SrO₂ in Cmcm, #63, point defect Na_Sr, 1 out of 16 by hybrid DFT (HSE06) -> substitution energy 4.17 eV
In₂Ga₄As₃Sb₃ in P31m, #157, point defect S_As, 1 out of 9 by optB88-vdW (remark: doubtful: it includes the strain energy of another functional's geometry) -> substitution energy -0.44 eV
ordered Cd₀.₅Zn₀.₅O in P2, #3, point defect Al_Zn (site 2 of 2), 1 out of 6 by DFT (PBEsol) -> substitution energy -3.80 eV
AuIn3SnSb in Pmm2, Zn substituting for Sn, 1 in 4 by DFT (r2SCAN) -> substitution energy -0.32 eV
Ca₂MgCu₄Si₃ in P4̄m2, #115, point defect Sb_Si (4-fold site), 1 out of 12 by r²SCAN+SOC -> substitution energy -0.55 eV
Ga₄NP₂As in Cm, #8, point defect Te_P (site 2 of 2), 1 out of 8 by MACE-MPA-0 (machine-learned potential) -> substitution energy 0.56 eV
Ca₂Zn₇In in C222, #21, point defect Li_Zn (site 3 of 5), 1 out of 21 by hybrid DFT (HSE06) (remark: doubtful: it includes the strain energy of another functional's geometry) -> substitution energy -0.09 eV
Mg2CdZnS4 in I-42m, Ag substituting for Cd, 1 in 5 by hybrid DFT (HSE06) -> substitution energy 2.55 eV
Y₆Se₂S₃ in C2/m, #12, point defect Hf_Y (next to 6 S), 1 out of 18 by DFT (PBEsol) -> substitution energy 1.97 eV
HfRh₄Zn₂Al in P4/mmm, #123, point defect In_Al, 1 out of 4 by PET-OMat-S (machine-learned potential) -> substitution energy 1.40 eV
Mo2VSnS8 in P3m1, In substituting for Mo (site 1 of 2), 1 in 6 by hybrid DFT (HSE06) (remark: doubtful: it includes the strain energy of another functional's geometry) -> substitution energy 4.42 eV
MoNi5 in F-43m, W substituting for Mo, 1 in 4 by OFR2 (remark: doubtful: it includes the strain energy of another functional's geometry) -> substitution energy -0.10 eV
CsGdS₂ in R3̄m, #166, point defect Ba_Cs, 1 out of 7 by hybrid DFT (HSE06) (remark: doubtful: it includes the strain energy of another functional's geometry) -> substitution energy -0.15 eV
Sr₂CaNAs in Imma, #74, point defect Bi_As, 1 out of 8 by rev-vdW-DF2 (remark: doubtful: it includes the strain energy of another functional's geometry) -> substitution energy 0.37 eV
YTaN2 in R-3m, La substituting for Y, 1 in 7 by OFR2 (remark: doubtful: it includes the strain energy of another functional's geometry) -> substitution energy 1.05 eV
MgLa2CBi in P4/mmm, Sn substituting for Mg, 1 in 6 by OFR2 (remark: doubtful: it includes the strain energy of another functional's geometry) -> substitution energy 0.51 eV
Rb₂ZnAsH in P2₁/m, #11, point defect Al_Zn, 1 out of 6 by DFT (r2SCAN) -> substitution energy 0.51 eV
Sr₂Bi₂O₅ in P2₁/m, #11, point defect Mg_Bi (site 1 of 2), 1 out of 8 by r²SCAN+D3(BJ) (remark: doubtful: it includes the strain energy of another functional's geometry) -> substitution energy -0.28 eV
Mg₂Rh₅GaB₂ in P4/mbm, #127, point defect Sn_Ga, 1 out of 4 by DFT (PBEsol) -> substitution energy 0.65 eV
Y₄IrIn in F4̄3m, #216, point defect Rh_Ir, 1 out of 4 by DFT (r2SCAN) -> substitution energy 0.26 eV
SrAl2Te4 in P4/nbm, Pb substituting for Al (site 2 of 2), 1 in 8 by hybrid DFT (HSE06) (remark: doubtful: it includes the strain energy of another functional's geometry) -> substitution energy 1.68 eV
Mg3Nb6O11 in P-3m1, V substituting for Mg (4-fold site), 1 in 6 by DFT (r2SCAN) -> substitution energy 2.07 eV
Pt₂B in P6₃/mmc, #194, point defect Ti_Pt, 1 out of 16 by hybrid DFT (HSE06) -> substitution energy -1.40 eV
ordered Mg₀.₄Hg₀.₄Zn₀.₂S in Cm, #8, point defect I_S (next to 2 Hg, 1 Mg and 1 Zn), 1 out of 15 by vdW-DF3-opt1 (remark: doubtful: it includes the strain energy of another functional's geometry) -> substitution energy 0.99 eV
Li₂NiO₆I in R3, #146, point defect Pt_Ni, 1 out of 4 by vdW-DF2 (remark: doubtful: it includes the strain energy of another functional's geometry) -> substitution energy 0.16 eV
PtZn₂Al in P6₃/mmc, #194, point defect Si_Al, 1 out of 8 by r²SCAN+SOC -> substitution energy 0.54 eV
Y₃RuO₇ in C222₁, #20, point defect Lu_Y (6-fold site), 1 out of 12 by MACE-MPA-0 (machine-learned potential) (remark: not the ground state) -> substitution energy -0.13 eV
InSb-IV in Cmcm, #63, point defect Ge_Sb (6-fold site), 1 out of 12 by DFT (r2SCAN) (remark: doubtful: this method may have relaxed the cell to another structure than the given one) -> substitution energy 0.74 eV
SiSe₂ in P2₁/c, #14, point defect Cl_Se (site 3 of 4), 1 out of 32 by DFT-LDA (remark: doubtful: it includes the strain energy of another functional's geometry) -> substitution energy 0.46 eV
Nb5Bi in C2/m, Sn substituting for Bi, 1 in 4 by MACE-MPA-0 (machine-learned potential) -> substitution energy -0.84 eV
SrAlNbO5 in C2/c, Sn substituting for Nb, 1 in 4 by DFT (PBEsol) -> substitution energy 6.02 eV
Ba₂CaBiO₆ in R3̄, #148, point defect Cd_Ca, 1 out of 4 by r²SCAN+SOC -> substitution energy 4.09 eV